Simulation summary

r²SCAN gives VMn₃C [P4/mmm, No. 123] an enthalpy of formation of -0.17 eV/atom.

r²SCAN gives Ti₃BiN [Pm3̄m, No. 221] an enthalpy of formation of -0.78 eV/atom.

r²SCAN predicts that Si₅O(PO₄)₆ (silicon oxide phosphate) [R3̄, No. 148] has an enthalpy of formation of -2.60 eV/atom.

r2SCAN+rVV10 gives RuPoBr6 [P-1] an enthalpy of formation of -0.43 eV/atom.